| formula | symmetry | system | theory | m_h* (harmonic average over directions) [m0] |
|---|---|---|---|---|
| ordered Sn₀.₁₂₅Si₀.₈₇₅C | R3m, no. 160 | (0001)-plane biaxial strain: +1% | GFN1-xTB (tight binding) | 1.892 |